DFT results

[DFT-PBEsol] titanium iridium germanide (TiIrGe) (space group P-6m2, #187), +0.75% uniaxial strain along [0001]: minimum optical phonon frequency ω_min at the Γ point (imaginary modes negative) = 107.0 cm^-1